Task: estimate the HSE06 result for Ca3SeC3 [Cmmm] (uniaxial ε_[010] = +1.5%, ε⊥ = 0).
Answer: calculated band gap 1.03 eV